Compound; Space group; Case; Theory; Remark; Formation energy [eV/atom]
Mg4Cd6Se3STe6; C2; -; SevenNet-0 (machine-learned potential); -; -0.71
palladium bismuth selenide (Pd5BiSe2); I4/mmm, tetragonal; sheet, 1-layer; r²SCAN-L; doubtful: it includes the strain energy of another functional's geometry; -0.22